Simulation summary

Task: estimate the r²SCAN with HSE06 band edges result for the point defect Sr_{Ag} in Ag2W2O7 (P-1) (crystallographic site 2i, (x, y, z) = (0.22, 0.83, 0.54)) (remark: further charges may be stable).
Answer: no. of unpaired electrons for defect charge +1 0.00 and no. of unpaired electrons for defect charge 0 1

Task: estimate the r²SCAN+rVV10 with HSE06 band edges result for the point defect Eu_{Ca} in Sr2CaP2 (Ibam).
Answer: emission FWHM at 300 K for electron capture in charge state +1 0.28 eV

Task: estimate the r²SCAN with HSE06 band edges result for the point defect N_{O} in La2ScAlO6 (P21/c) (4e Wyckoff site, (x, y, z) = (0.33, 0.23, 0.04)) (remark: further charges may be stable).
Answer: emission FWHM at 300 K for electron capture in charge state 0 0.62 eV

Q: What does r²SCAN give for a (001)-oriented CaNi2Si2 surface (I4/mmm) (terminated by half a layer of Ca over Si)?
A: The WF is 2.30 eV.

Q: What does HSE give for the point defect S_{Al} in chalcopyrite AgAlS2?
A: The (1+/0) charge transition level above the VBM is 0.49 eV, the (1+/0) charge transition level below the CBM is 2.66 eV, the (0/1-) charge transition level above the VBM is 1.37 eV, the (0/1-) charge transition level below the CBM is 1.79 eV, the (1-/3-) charge transition level above the VBM is 2.53 eV and the (1-/3-) charge transition level below the CBM is 0.62 eV.

Q: What does r²SCAN give for a (11-20)-oriented ZnTiN2 surface (P3m1) (terminated by ZnTiN2 over ZnTiN2, from the bulk band edges)?
A: The ionization potential (IP) is 4.52 eV.

Task: estimate the r²SCAN with HSE06 band edges result for the point defect H_{i} in CoP2 (P21/c) (Δμ at the growth limit of lowest defect ΔHf).
Answer: defect formation energy of the +1 charge state for EF at the valence band edge 1.08 eV and defect formation energy of the 0 charge state for EF at the valence band edge 1.83 eV

Q: What does HSE give for TlOBr (Pmmn)?
A: The theoretical Eg (monolayer) is 2.06 eV.

Q: What does HSE give for a (100)-oriented Cs4Re6(CN)4S9 surface (P-1) (terminated by 2 N over 2 Cs, from the bulk band edges)?
A: The conduction band minimum below the vacuum level is 2.59 eV.

Task: estimate the r²SCAN result for the (100) surface of Ca3Si2O7 (Ima2) (ending in half a plane of Ca over O).
Answer: mean surface energy γ 1.16 J m⁻², filled surface-state level above Ev 0.67 eV, bulk CBM minus lowest unoccupied surface-state energy 0.45 eV and mean tensile surface stress averaged over in-plane directions 1.9 N/m

Q: What does r²SCAN+rVV10 give for BiSbTe3 (P2/m)?
A: The monolayer electron affinity is 4.29 eV, the layer thickness between outermost atomic planes is 7.50 Å, the basal spacing of the crystal is 10.42 Å and the shortest interlayer contact is 3.87 Å.

Q: What does HSE give for Al on Sn's site in ZnSnAsP (I212121)?
A: The (0/1-) charge transition level above the VBM is 0.02 eV and the (0/1-) charge transition level below the CBM is 1.12 eV.

Task: estimate the r²SCAN result for Fe on Ga's site next to Mg on Ga's site in wurtzite GaN (P63mc).
Answer: pair binding energy (Fe_{Ga}⁰ + Mg_{Ga}¹⁻ -> (Fe_{Ga}-Mg_{Ga})¹⁻, positive means attraction) 0.04 eV

Q: What does r²SCAN give for a (310)-oriented TaW surface (C2/m) (terminated by TaW over TaW)?
A: The scalar surface stress ½ Tr f (positive if tensile) is 4.3 N/m.

Task: estimate the r²SCAN+rVV10 result for Ba6Pd2Au (C2/m).
Answer: shortest Ba–Pd bond length 3.14 Å and shortest Ba–Au bond length 3.23 Å

Task: estimate the r²SCAN with HSE06 band edges result for Ge vacancy in Ca2Ge3O8 (C2/m) (site 4h at 0 0.26 0.5).
Answer: no. of unpaired electrons for defect charge +2 0.00, no. of unpaired electrons for defect charge +1 1, no. of unpaired electrons for defect charge 0 2, no. of unpaired electrons for defect charge -1 1, no. of unpaired electrons for defect charge -2 0.00 and no. of unpaired electrons for defect charge -3 1

Q: What does r²SCAN+rVV10 with HSE06 band edges give for the point defect S_{i} in PdGeS3 (C2/m) (Δμ at the growth limit of lowest defect ΔHf) (remark: further charges may be stable)?
A: The defect formation energy of the +2 charge state for EF at the valence band edge is 1.23 eV, the defect formation energy of the +1 charge state for EF at the valence band edge is 1.59 eV, the defect formation energy of the 0 charge state for EF at the valence band edge is 1.86 eV, the defect formation energy of the -1 charge state for EF at the valence band edge is 4.50 eV and the defect formation energy of the -2 charge state for EF at the valence band edge is 6.05 eV.

Task: estimate the r²SCAN with HSE06 band edges result for the point defect N_{S} in wurtzite-stannite Cu2HgGeS4 (Pmn21) (lattice site 2a (0 0.71 0.65), growth environment most favourable for its incorporation).
Answer: defect formation energy of the 0 charge state for EF at the valence band edge 3.41 eV and defect formation energy of the -1 charge state for EF at the valence band edge 3.47 eV

Q: What does r²SCAN with HSE06 band edges give for the point defect Sm_{Sr} in Sr7GeN6 (Pbcn) (8d site (0.2, 0.39, 0.12), in equilibrium with the host's decomposition products)?
A: The defect formation energy of the +1 charge state for EF at the valence band edge is -0.98 eV and the defect formation energy of the 0 charge state for EF at the valence band edge is 1.16 eV.

Task: estimate the r²SCAN with HSE06 band edges result for the point defect Si_{Ge} in orthorhombic BaGe2 (8d site (0.19, 0.06, 0.65), growth conditions most favorable to the defect).
Answer: formation energy with the Fermi level at midgap 0.07 eV

Q: What does r²SCAN give for a (001)-oriented ScHf3S6 surface (C2/m) (terminated by 3 S over ScHf2)?
A: The WF is 5.09 eV.

Task: estimate the r²SCAN with HSE06 band edges result for the point defect Si_{As} in Ag2VO2(AsO4) (P-1) (Δμ at the growth limit of lowest defect ΔHf).
Answer: formation energy with the Fermi level at midgap 1.15 eV

Task: estimate the DD-RSH-CAM result for O vacancy in Ca2Al2Sn2O9 (Pbcn) (site 8d at 0.01 0.23 0.93) (remark: further charges may be stable).
Answer: (2+/0) charge transition level above the VBM 4.56 eV and (2+/0) charge transition level below the CBM 2.10 eV

Q: What does r²SCAN with HSE06 band edges give for the point defect Cl_{O} in BaMo4O8(PO4)2 (I-42m) (crystallographic site 8i, (x, y, z) = (0.14, 0.14, 0.22)) (remark: further charges may be stable)?
A: The emission FWHM at 300 K for electron capture in charge state +1 is 0.58 eV.

Task: estimate the HSE result for the point defect Sb_{Te} in Ba2CaTeO6 (Fm-3m).
Answer: (1+/0) charge transition level above the VBM 0.63 eV, (1+/0) charge transition level below the CBM 4.59 eV, (0/1-) charge transition level above the VBM 0.68 eV and (0/1-) charge transition level below the CBM 4.54 eV

Task: estimate the r²SCAN result for a neutral Bi vacancy in BiGa2Al(BO3)4 (C2) (Bi-rich).
Answer: formation energy without structural relaxation 8.60 eV and change in net magnetic moment 3 μ_B

Q: What does r²SCAN+U give for a (0001)-oriented rhombohedral Fe2(SO4)3 surface (terminated by Fe over 3 O)?
A: The surface energy per unit area is 0.80 J m⁻².

Task: estimate the PBE0 result for the Nb_{Hf}–N_{i} pair in baddeleyite-type HfO2 (remark: Nb_Hf–N_i can rearrange into a lower defect; N_i(-3) can rearrange into a lower defect; the host may rearrange around N_i(-3); N_i can rearrange into a lower defect).
Answer: pair binding energy (Nb_{Hf}¹⁻ + N_{i}³⁻ -> (Nb_{Hf}-N_{i})⁴⁻, positive means attraction) -0.18 eV

Task: estimate the r²SCAN+rVV10 result for a (100)-oriented Sn5O6 surface (P21/c) (terminated by Sn over O and O, from the bulk band edges).
Answer: conduction band minimum below the vacuum level 3.26 eV

Task: estimate the r²SCAN+U result for a (11-20)-oriented rhombohedral BiFeO3 surface (R3c) (terminated by O over O and O, from the bulk band edges).
Answer: conduction band minimum below the vacuum level 4.15 eV

Q: What does r²SCAN with HSE06 band edges give for the point defect Al_{i} in Lu3AlO6 (Cmc21) (Δμ at the growth limit of lowest defect ΔHf)?
A: The defect formation energy of the +3 charge state for EF at the valence band edge is -6.23 eV, the defect formation energy of the +1 charge state for EF at the valence band edge is 1.93 eV, the defect formation energy of the 0 charge state for EF at the valence band edge is 7.02 eV and the defect formation energy of the -1 charge state for EF at the valence band edge is 12.99 eV.

Q: What does r²SCAN give for the neutral point defect v_{O} in Ca2BiScO6 (P21/c) (4e site (0.36, 0.2, 0.06), under O-rich conditions)?
A: The formation energy is 2.76 eV.